Calculations on Zn on Si's site in diamond cubic Si [Fd-3m] (charge 0, spin 1, about C3v symmetry, nucleus: Si with 4 Si at 2.36 to 2.37 Å, 5.94 Å from the atom with the most spin, mean of 6 alike) with HSE06 (remark: the ground state is unsure; sensitive to the k-mesh; the isotropic part lacks core polarization) yield a principal ²⁹Si hyperfine value (smallest in size) of -3.29 MHz, a principal ²⁹Si hyperfine value (middle in size) of -3.45 MHz and a principal ²⁹Si hyperfine value (largest in size) of -10.7 MHz.